{"compound": "orthorhombic Nb2Pd", "space_group": "Fmmm", "method": "vdW-DF2", "density of states within about 0.2 eV of the Fermi level [states/eV per atom]": 0.720, "mean Fermi velocity [10⁵ m/s]": 5.100}